rev-vdW-DF2//r²SCAN+rVV10 run on hydroxyl-terminated monoclinic-phase HfO2(-111) carrying 2.3 singly coordinated and 2.3 bridging OH groups per nm², after 3.1 OH groups per nm² were each replaced by one F, reaction OH(surface) + HF(g) → F(surface) + H2O(g), 1.31 nm² supercell (remark: not checked against measurements) finished: ΔEr averaged over coverage from 0 to this value = -0.43 eV, mean reaction energy between 1.5 nm⁻² and this coverage = -0.34 eV
rev-vdW-DF2//r²SCAN+rVV10 run on fluorinated MgO(111), with 13.1 bridging F per nm², after replacing 1.1 O per nm² by 2 F each, reaction O(surface) + 2 HF(g) → 2 F(surface) + H2O(g), 0.92 nm² cell (remark: not checked against measurements; a rebuilt layer, which a real surface needn't reach) finished: ΔEr averaged over coverage from 0 to this value = -0.24 eV
RPBE//r²SCAN+rVV10 run on initially bare Ir(100), after adsorbing 3.4 H per nm², reaction 1/2 H2(g) → H(surface), 1.18 nm² cell (remark: r2SCAN+rVV10 missed its lab check) finished: ΔEr averaged over coverage from 0 to this value = -0.52 eV, mean reaction energy between 0.9 nm⁻² and this coverage = -0.53 eV
rev-vdW-DF2//r²SCAN+rVV10 run on Br adsorbed on clean Ru(0001), coverage 1.3 nm⁻², reaction HBr(g) → Br(surface) + 1/2 H2(g), 0.76 nm² supercell (remark: r2SCAN+rVV10 missed its lab check) finished: ΔEr averaged over coverage from 0 to this value = -2.03 eV
r²SCAN+rVV10 run on initially bare bixbyite In2O3(111), after adsorbing 10.1 HCl per nm², reaction HCl(g) → HCl(surface, split or whole), 1.78 nm² cell (remark: not checked against measurements; a rebuilt layer, which a real surface needn't reach) finished: ΔEr averaged over coverage from 0 to this value = -1.37 eV, mean reaction energy between 6.8 nm⁻² and this coverage = -0.85 eV
r²SCAN+rVV10 run on I adsorbed on clean Al(111), coverage 4.8 nm⁻², reaction HI(g) → I(surface) + 1/2 H2(g), 0.83 nm² supercell (remark: this method missed its lab check) finished: ΔEr averaged over coverage from 0 to this value = -1.41 eV
HSE06//r²SCAN+rVV10 run on AlN(10-10), with one OH on each top Al and one H on each top N, after replacing 2.2 OH per nm² by F, reaction OH(surface) + HF(g) → F(surface) + H2O(g), 0.93 nm² supercell (remark: not checked against measurements; the starting surface has a lower form) finished: ΔEr averaged over coverage from 0 to this value = -0.48 eV, mean reaction energy between 1.1 nm⁻² and this coverage = -0.50 eV
rev-vdW-DF2//r²SCAN+rVV10 run on initially bare Si0.5Ge0.5(100), with buckled dimers (p(2×2)), after adsorbing 9.8 Br per nm², reaction HBr(g) → Br(surface) + 1/2 H2(g), 1.23 nm² supercell (remark: r2SCAN+rVV10 missed its lab check on metals; a rebuilt layer, which a real surface needn't reach; one random arrangement of the alloy) finished: ΔEr averaged over coverage from 0 to this value = -1.12 eV
r²SCAN+rVV10 run on reconstructed, F-bearing fluorinated wurtzite ZnO(10-10) after substitution of F for O (4.5 O sites per nm², 2 F per site), reaction O(surface) + F2(g) → 2 F(surface) + 1/2 O2(g), 1.34 nm² supercell (remark: not checked against measurements; a rebuilt layer, which a real surface needn't reach) finished: ΔEr averaged over coverage from 0 to this value = -4.65 eV
RPBE//r²SCAN+rVV10 run on initially bare Ag(100), after adsorbing 18.1 Br per nm², reaction 1/2 Br2(g) → Br(surface), 1.33 nm² cell (remark: r2SCAN+rVV10 missed its lab check; a rebuilt layer, which a real surface needn't reach) finished: ΔEr averaged over coverage from 0 to this value = -0.84 eV, mean reaction energy between 12.0 nm⁻² and this coverage = -0.85 eV
RPBE//r²SCAN+rVV10 run on initially bare TiN(100), after adsorbing 11.2 Br per nm², reaction HBr(g) → Br(surface) + 1/2 H2(g), 0.71 nm² cell (remark: not checked against measurements; a rebuilt layer, which a real surface needn't reach) finished: ΔEr averaged over coverage from 0 to this value = -0.57 eV
rev-vdW-DF2//r²SCAN+rVV10 run on H-covered NiAl(110) at a coverage of 17.3 H atoms/nm², starting from the clean surface, reaction H(g) → H(surface), 0.92 nm² supercell (remark: r2SCAN+rVV10 missed its lab check) finished: ΔEr averaged over coverage from 0 to this value = -2.55 eV